Calculated properties

Compound; Symmetry; Method; Total magnetic moment per atom [μB/atom]
Zr16SnSi7; I422; r2SCAN meta-GGA; 0.0